crystal	system	functional	remark	gallium-71 quadrupolar coupling C_Q [MHz]	asymmetry η<sub>Q</sub> of the quadrupole coupling tensor
amorphous InGaZnO4	Ga atom (neighbours O at 1.82, 1.82, 1.86 and 1.87 Å; nearest metal Zn at 3.05 Å; 2.47 Å from the defect) at interstitial H (charge +1; as a hydroxyl; nearest metals Ga at 2.5 Å, Zn at 2.5 Å, Zn at 2.5 Å, Zn at 2.6 Å and Ga at 3.0 Å)	HSE06 on r2SCAN geometries	such values missed their lab check; a learned potential made the glass	-18.5	0.07